Calculated properties

## sphalerite-type CdSe, -2% biaxial strain in the (110) plane
LDA results
wavenumber of the lowest-lying optical phonon at the Brillouin zone centre (negative if imaginary): 181.1 cm^-1

## Cu2CdSiS2Te2 in C2, +2% uniaxial strain along [001]
GGA-PBEsol results
wavenumber of the lowest-lying optical phonon at the Brillouin zone centre (negative if imaginary): 48.76 cm^-1

## PtTi3 in Pm-3n, at 3 GPa
MEAM (force field) results
wavenumber of the lowest-lying optical phonon at the Brillouin zone centre (negative if imaginary): 108.5 cm^-1

## PdV in Pmma
optPBE-vdW results
wavenumber of the lowest-lying optical phonon at the Brillouin zone centre (negative if imaginary): 53.84 cm^-1